r2SCAN+rVV10 run on vitreous Si4O5N2, reaction Si-O + H2 → Si-H + H-O of one molecule with one Si-O bond, for one representative 1.65 Å Si–O bond, attacked Si coordinated by 2 O and 2 N, leaving O by 2 Si, Si–O–Si angle 139° (remark: barely checked against measurements; a learned potential made the glass; probably about 0.2 eV too low, to judge by coupled cluster on molecules; the highest of 2 saddles) finished: transition state energy ETS (referenced to the free gas and pristine glass) = 2.65 eV, transition-state energy above the molecule's lowest state beside the bond = 2.53 eV
r2SCAN+rVV10 run on vitreous InGaZnO4, reaction In-O + HCl → In-Cl + H-O of one molecule with one In-O bond, one representative 2.09 Å In–O bond, attacked In bonded to 5 O, leaving O bonded to 1 Ga, 1 Zn and 1 In at 102° and 137° to the bond (remark: this method missed its lab check on reaction energies; a learned potential made the glass; other bonds change too; the search is unsure in glasses with a metal; the molecule falls apart with no barrier; the attacked bond doesn't fully break) finished: net reaction energy E_rxn (reference: molecule in vacuum and empty glass matrix, negative values favorable) = 0.84 eV
PBEsol with spin-orbit coupling run on NbOI2-type HfOCl2 monolayer, geometry optimization started from a polar phase (remark: not checked against measurements; it has no polar well) finished: theoretical band gap Eg = 2.37 eV
HSE06-D3(BJ)//r2SCAN+rVV10 run on otherwise bare InN(10-10), reaction OH* → O* + H* (decomposition of an adsorbed fragment; the group's H moves to a surface N atom that is three or more bonds from its site, and its O atom bonds to a surface In atom that is two bonds from its site) at two bonded surface atoms (In-OH and N-H), 1.61 nm² supercell (remark: r2SCAN+rVV10 missed its lab check on barriers) finished: Ea = 1.12 eV, Ea,rev = 0.70 eV
r2SCAN+rVV10 run on amorphous SiO2 with 4.1 OH per nm², reaction (O)2SiH(NMe2)* + H2O → (O)2SiH(OH)* + HNMe2 (co-reactant's ligand exchange; following O-H* + SiH(NMe2)3 → O-SiH(NMe2)2* + HNMe2 and then O-H* + O-SiH(NMe2)2* → (O)2SiH(NMe2)* + HNMe2; the grafted Si is bonded to two O of the surface), 1.45 nm² cell (remark: this method missed its lab check on barriers; one patch of a glass that a learned potential made) finished: activation energy from the adsorbed state = 0.70 eV, transition-state energy relative to the separated reactants = 0.10 eV, transition-state energy relative to the adsorbed products = 1.23 eV, overall barrier for reaction and desorption, taken as the largest uphill energy difference from any earlier to any later state = 0.74 eV
DFT-r2SCAN run on SiC (P63mc, #186), wurtzite, uniaxial tension along [2-1-10], all other stress components relaxed finished: effective elastic modulus of the slowest sound wave at tensile strain ε = 22.5% = 43.0 GPa
DFT-r2SCAN run on NbSi2 (P6222), free-standing 0.97 nm diameter [10-10] nanowire, 42 atoms per repeat, as Nb14Si28, 300 K, current along the wire (remark: not checked against measurements) finished: G_ball (ΔEF = -0.2 eV) = 3.06 G₀, G_ball (ΔEF = -0.1 eV) = 2.65 G₀, G_ball (ΔEF = +0.1 eV) = 2.64 G₀, G_ball (ΔEF = +0.2 eV) = 2.94 G₀
B3LYP-D4/C-PCM run on fifth transition state in the aqueous cleavage of the Si-N bond of SiF3-NHSi(OH)3 (a cluster model of silicon nitride) by water (helped by H3PO4), 3 further explicit waters, etchant at 1 mol/L, associative path; at this point: 2 H transfers finished: length of the Si–N bond to the leaving group = 1.970 Å, imaginary frequency (absolute value) = 180 cm-1
DFT-r2SCAN run on zinc blende InP, O_i, charge 0, C1 but nearly Cs symmetry, local vibrational mode: the 5th highest of 5 found about its light atoms, in a phonon gap (remark: the defect has a further local mode, which wasn't calculated) finished: kinetic energy distribution (KED) fraction for the O atom in the defect = 0.44, fraction of the mode's kinetic energy on a P atom 1.58 Å from the defect's O atom = 0.23, mode kinetic energy fraction on the larger contributor of 2 nearby In atoms = 0.12, modal KE fraction (nearby In, lower value of 2) = 0.11, modal KE fraction (In neighbour, 2.06 Å from defect O) = 0.02, vibration angle of the defect's O atom from a ⟨100⟩ direction = 20 °
binary-encounter-Bethe (BEB) theory on G0W0 levels//ωB97X-D3(BJ) run on gaseous PO2, name: phosphorus dioxide (remark: not checked against measurements) finished: total EI cross section (12 eV) = 0.00960 Å², total EI cross section (15 eV) = 0.265 Å², total EI cross section (20 eV) = 1.38 Å², total EI cross section (30 eV) = 3.20 Å², total EI cross section (50 eV) = 4.95 Å², total EI cross section (70 eV) = 5.52 Å²
DFT-r2SCAN run on amorphous Ga-Zn oxide (Ga:Zn = 1:2), O atom (bonded to 1 Ga and 3 Zn at 1.85 to 2.20 Å), defect-free, quenched sample 6 (remark: such values missed their lab check; a learned potential made the glass) finished: electric quadrupole coupling constant C_Q of the O-17 nucleus = -2.82 MHz, EFG asymmetry parameter η = 0.69
RPBE on rescaled r2SCAN geometries run on TaP (I41md, #109), freestanding 1.14 nm (001) film, 8 atomic planes, different top and bottom terminations (top: Ta), ordered array of 9 H adatoms per nm² on the upper surface finished: DOS at EF per conductor atom = 0.445 states/(eV atom)
a mean-field microkinetic model on r2SCAN+rVV10//rev-vdW-DF2 (worse than guessing on published processes) run on thermal-mode ALD Ru on Ru(10-11) (precursor: Ru(Me-amd)2(CO)2, co-reactant: H2O), doses: 10 Pa for 2 s then 100 Pa for 10 s, with 5 s purges, Me-amd: N,N'-dimethylacetamidinate (remark: this model missed its lab check; the precursor already loosens a ligand as it lands; the model has no sink for the precursor's carbon, so any that stays limits growth) finished: ALD window lower temperature limit, 50–400 °C scan = 250 °C
DFT-r2SCAN run on Ru substituting for Si at the coincidence interface of Si-terminated CoSi2(111) with Ta-terminated WC-type TaN(0001), most stable site, one solute atom per 0.86 nm², matched at 7:12 surface cells, rotated by 10.9°, TaN strained by -2.2% and -2.2% (remark: an idealized interface, with no sites tried inside the TaN) finished: shortest Ru-Si distance from the solute = 2.37 Å, shortest Ru-Co distance from the solute = 2.71 Å, net atomic charge of the Ru solute (Bader) = -0.57 e, m_Hirshfeld of the Ru solute = 0.00 Bohr magnetons, Voronoi atomic volume of segregated Ru = 12.6 Å3
DFT-HSE06 run on Ga-site vacancy with H added, near the interface of Al2SiO5 on GaN(0001), Al2SiO5/GaN interface 1, gallium-polar (0001) orientation of the GaN, 3.5 Å into the GaN (remark: one site in one model; the defect moves or rebonds away from this site) finished: integrated spin density in charge state +4 = 0.00 Bohr magnetons, nearest-neighbour distance of the H atom (H–N), q = +4 = 1.011 Å, IAO charge on the hydrogen atom (q = +4) = 0.29 e
HSE06 on r2SCAN+rVV10 geometries run on Hf0.5Zr0.5O2 in the centrosymmetric orthorhombic Pbcn structure with aluminum substituting for 6.25% of the cations and fluorine for 3.12% of the anions, no applied stress, one SQS realization with cell contents Hf15Zr15Al2O62F2 (remark: not checked against measurements) finished: energy of the highest filled state with respect to the polar Pca2_1 phase's, with the anions as the alignment reference = -0.23 eV, E_CBM − E_CBM(polar Pca21 phase), aligned at the anions = 0.18 eV
r2SCAN+rVV10 run on shorted PbZr0.5Ti0.5O3 FeCAP (P4mm phase, (001) orientation) with SrO-terminated SrVO3(001) on both sides, 17 cation planes thick, ending in (Zr,Ti)O2, ordered alloy, cubic perovskite SrVO3 strained to fit the film, abrupt single-domain model, planes counted from the interface that the polarization points away from (remark: not checked against measurements) finished: average cation Bader charge in cation layer 13 = 2.47 e, average cation Bader charge in cation layer 14 = 1.40 e, average cation Bader charge in cation layer 15 = 2.46 e, average cation Bader charge in cation layer 16 = 1.40 e, average cation Bader charge in cation layer 17 = 2.43 e
r2SCAN+rVV10 run on clean Mo(110) surface, band of the umbrella of CH3 bonded to Mo and Si (mixed with the antisymmetric deformation of CH3 bonded to Mo and Si; 3 modes per cell) at the reacting site before the step Cl* + SiMe3* → SiMe3Cl (earlier: SiMe3Cl dissociates at its bond to Cl), 1.1 nm² surface cell finished: relative contribution of the named vibration to the band = 57 %
r2SCAN on r2SCAN+rVV10 geometries run on amorphous Sc2O3, one Ne atom, at one cell's lowest site, centred 2.21 Å from the nearest atom of the undisturbed glass, closest contact Ne to Sc 2.28 Å (remark: not checked against measurements; a learned potential made the glass) finished: solution energy E_sol (gas-phase reference, negative = bound) = 1.21 eV
PBE0-D3(BJ)//ωB97X-D3(BJ) run on gaseous Hf(allyl)(NMe2)3, name: (allyl)tris(dimethylamido)hafnium (remark: not checked against measurements) finished: vertical ionisation energy (VIE) = 6.87 eV, AIE = 6.44 eV, adiabatic electron affinity = 0.13 eV, VDE of the anion = 0.90 eV
DFT-r2SCAN run on Σ11 (113)[1-10] symmetric tilt grain boundary in fcc Ir, cutoff 450 eV, 22-site bicrystal, shortest transverse dimension 2.7 Å, GBs spaced 13 Å, strained in tension along the normal at 0 K with transverse lattice vectors frozen (remark: not checked against measurements) finished: last normal stress before it first gives way = 36.6 GPa
rev-vdW-DF2 run on reaction Ti(CH3CH(CH3)O)* → Ti* + CH3CH(CH3)O* on Si/Ti-terminated C54-TiSi2(131) (axes a < b < c) (remark: this method missed its lab check) finished: activation energy (Ea) relative to the adsorbed reactant state = 0.69 eV
DD-RSH-CAM run on ordered Ga0.125Al0.875N (Cm, #8), Se_N, ordered alloy, 4b site with 3 Al and 1 Ga nearest neighbors at an average distance of 1.90 Å (remark: a lower state may be missing; this method missed its lab check on levels) finished: zero-phonon line for hole capture in charge state 0 = 5.52 eV, reorganization energy for hole capture by the q = 0 defect = 1.24 eV, mean energy of the phonons coupled to hole capture by a centre of charge 0 = 73 meV, lower bound on the electron–phonon coupling strength (Huang–Rhys S) for hole capture at defect charge 0 = 17.1, classical barrier height Eb for nonradiative h⁺ capture at q = 0 = 3.68 eV, PL peak position for radiative hole capture by the 0 charge state = 4.27 eV
PBEsol on HSE06 geometries run on ferroelectric orthorhombic HfO2, (Ta_Hf + H_i) complex, charge -1, spin 1/2, about C1 symmetry, nucleus: Hf with 7 O at 2.06 to 2.25 Å, 3.67 Å from the atom with the most spin (remark: the electron may be partly the host's own) finished: net unpaired spin inside the atomic Voronoi polyhedron = 0.004 electrons